Task: estimate the r2SCAN result for cubic zinc sulfide (face: (1 0 0)).
Answer: minimum surface energy among terminations of the (100) plane 0.79 J/m²